Simulation summary

α-iron disilicide by LDA → lowest optical phonon at the zone centre (negative if imaginary) 233.8 cm⁻¹
ZnAg3Sc2Mg2 (P-4m2) by LDA → volume 17 Å³ per atom
Cd2SnSiAsSb3 (P1) by r2SCAN → volume 31 Å³ per atom
scheelite-type BaMoO4 (I41/a), +1.6% uniaxial strain along [100] by SOGGA11 → mean electronic relative permittivity 3.280, long-wavelength refractive index (mean over directions) 1.811